DFT results

When BaRhIrZn (R3m, No. 160) is calculated with DFT-r2SCAN, the Bader volume averaged over Ba sites is 28.8 Å3, the Bader volume averaged over Rh sites is 21.3 Å3, the Bader volume averaged over Ir sites is 27.4 Å3 and the Bader volume averaged over Zn sites is 15.9 Å3. We ran DFT-r2SCAN on FeCo5Ga4 (P4/mmm) and found that its Bader volume averaged over Fe sites is 10.7 Å3, its Bader volume averaged over Co sites is 11.9 Å3 and its Bader volume averaged over Ga sites is 11.5 Å3. We ran DFT-r2SCAN on NaGaSi$_2$O$_6$ (C2/c, No. 15) and found that its Bader volume averaged over Na sites is 7.8 Å3, its Bader volume averaged over Ga sites is 6.9 Å3, its Bader volume averaged over Si sites is 2.7 Å3 and its Bader volume averaged over O sites is 14.1 Å3. When Sr$_2$Ru$_2$Ga$_3$ (C2/m, No. 12) is calculated with DFT-r2SCAN, the Bader volume averaged over Sr sites is 20.1 Å3, the Bader volume averaged over Ru sites is 24.7 Å3 and the Bader volume averaged over Ga sites is 20.3 Å3.